Calculated properties

We ran DFT (PBEsol) on the (110) surface of Li2PtAl (F-43m) (6.4 Å film) and found that its WF is 3.86 eV.

We ran r2SCAN meta-GGA on HfVS2Te2 (P2/m) and found that its net magnetization is 0.22 Bohr magnetons per atom.

When a substitutional As impurity at the Ge site in Ge2N2O (Cm) (sublattice concentration 1/12) is calculated with HSE06 hybrid DFT, the length of lattice vector a is 5.769 Å, the cell parameter along the b axis is 9.417 Å, the cell parameter along the c axis is 5.136 Å, the ⟨d⟩ from the doped site to its 4 NNs is 1.881 Å and the ΔV_atom/V_atom is 0.305 %.

We ran MACE-MPA-0 (machine-learned potential) on CuAl3 (R-3m) and found that its volume per atom is 15.1 Å3/atom.

We ran PET-OMAD-S (machine-learned potential) on a (110)-oriented surface of ordered In0.5Ga0.5As (I-42d) (8.3 Å thick film) and found that its surface energy γ is 0.57 J/m2.

When a substitutional As impurity at the Si site in Pd13Si2 (P-1) (sublattice concentration 1/4) is calculated with DFT (PBEsol), the density of states within about 0.4 eV of the Fermi energy is 0.868 states/eV per atom.

When a sheet of CrGe2F6 (P-1) (N = 2 layers) is calculated with LDA+U, the net magnetization is 0.44 Bohr magnetons per atom.

We ran r2SCAN meta-GGA on a neutral Ti monovacancy (site 1 of 2) in Ti6VMoC4 (R3m) (24 atoms per supercell) and found that its density of states within about 0.4 eV of the Fermi energy is 0.603 states/eV per atom.

We ran DFT-LDA on a substitutional Mo impurity at the Sn site in Pd2Sn (Pnma) (sublattice concentration 1/8) and found that its density of states within about 0.4 eV of the Fermi energy is 0.538 states/eV per atom.

We ran r2SCAN meta-GGA on a substitutional Al impurity at the Sn site (next to 6 Pd and 3 Pt) in PdPtSn (P-62m) (sublattice concentration 1/9) and found that its density of states within about 0.4 eV of the Fermi energy is 0.253 states/eV per atom.

When the (110) surface of BaCuAs (I41md) (4.7 Å film) is calculated with rev-vdW-DF2, the E_vac − E_CBM is 2.98 eV.

When a (100)-oriented surface of NaBeP (P4/nmm) (7.5 Å thick film) is calculated with vdW-DF3-opt1, the E_vac − E_CBM is 2.67 eV.